Simulation summary

r2SCAN+U run on MoV2O6 (space group P4_2/mnm) finished: calculated band gap Eg of the nonmetallic spin channel = 3.02 eV
r2SCAN+U+rVV10 run on YbFeO2H2Cl2 (space group Cm) finished: calculated band gap Eg of the nonmetallic spin channel = 0.46 eV
r2SCAN+U run on Mn2CuAc3O9 (space group P-3m1) finished: calculated band gap Eg of the nonmetallic spin channel = 3.17 eV
r²SCAN run on YLa2B10O19 (space group C2) finished: calculated band gap Eg of the nonmetallic spin channel = 6.38 eV
r2SCAN+rVV10 run on CeCl2F4 (space group P2/m) finished: calculated band gap Eg of the nonmetallic spin channel = 0.28 eV
r²SCAN run on RuSrO3 (space group R-3c) finished: calculated band gap Eg of the nonmetallic spin channel = 0.70 eV
r2SCAN+U run on IrCoAsO6 (space group P-31c) finished: calculated band gap Eg of the nonmetallic spin channel = 2.93 eV
r2SCAN+U run on FeCo4La3Sr2O15 (space group R3m) finished: calculated band gap Eg of the nonmetallic spin channel = 1.23 eV
r2SCAN+U run on Cu3Ag4RbF12 (space group Im-3) finished: calculated band gap Eg of the nonmetallic spin channel = 2.26 eV
r²SCAN run on Y2Rh2O7 (space group Fd-3m) finished: calculated band gap Eg of the nonmetallic spin channel = 1.99 eV
r²SCAN run on AlRuNiCr (space group F-43m) finished: calculated band gap Eg of the nonmetallic spin channel = 0.26 eV
r²SCAN run on perovskite PbRuO3 (space group Pnma) finished: calculated band gap Eg of the nonmetallic spin channel = 0.41 eV
r2SCAN+U run on V4Mn3NaO12 (space group C2/m) finished: calculated band gap Eg of the nonmetallic spin channel = 3.46 eV
r2SCAN+U run on CaCr2O2(PO4)2 (space group Fddd) finished: calculated band gap Eg of the nonmetallic spin channel = 3.82 eV
r2SCAN+U run on Ba3Mn2PuO9 (space group P-3m1) finished: calculated band gap Eg of the nonmetallic spin channel = 2.42 eV
r²SCAN run on Na4CeNp3N8 (space group R-3m) finished: calculated band gap Eg of the nonmetallic spin channel = 1.97 eV